formula, space group, system, functional, remark, result
β-tungsten, -, -2% uniaxial strain along [111], SevenNet-l3i5 (machine-learned potential), -, "energy relative to the unstrained cell 3.914 meV/atom; uniaxial stress, positive in tension -3.796 GPa"
ε-bismuth(III) oxide, -, "-3.6% biaxial strain in the (001) plane, other dimensions held", CHGNet 0.3.0 (machine-learned potential), doubtful: it relaxed to a cell whose proportions differ from the given one's by over 8%, "energy relative to the unstrained cell 10.18 meV/atom; mean in-plane stress, positive in tension -2.312 GPa"
Au2GeO4Sr, "I222, orthorhombic", "-3% uniaxial strain along [010], other dimensions held", PBEsol, -, "energy relative to the unstrained cell 6.034 meV/atom; uniaxial stress, positive in tension -3.744 GPa"
FeIn2S4 (iron thioindate), "I-4, tetragonal", -0.5% biaxial strain in the (110) plane, PET-OMat-S (machine-learned potential), -, "energy relative to the unstrained cell 0.237 meV/atom; mean in-plane stress, positive in tension -0.338 GPa"
orthorhombic strontium molybdate(IV), -, "+1.6% biaxial strain in the (001) plane, other dimensions held", PET-OMAD-S (machine-learned potential), -, "energy relative to the unstrained cell 8.153 meV/atom; mean in-plane stress, positive in tension 6.373 GPa"
Cu3Pt, "Pmm2, orthorhombic", "-3% uniaxial strain along [010], other dimensions held", PET-OMat-S (machine-learned potential), -, "energy relative to the unstrained cell 10.73 meV/atom; uniaxial stress, positive in tension -9.240 GPa"
Ti2S3 (titanium sesquisulfide), "R-3, rhombohedral", -1.5% uniaxial strain along [11-20], PET-OMAD-S (machine-learned potential), -, "energy relative to the unstrained cell 1.485 meV/atom; uniaxial stress, positive in tension -1.815 GPa"
Ga2S3, Cm, "+1.6% uniaxial strain along [001], other dimensions held", PBEsol, -, "energy relative to the unstrained cell 0.441 meV/atom; uniaxial stress, positive in tension 0.638 GPa"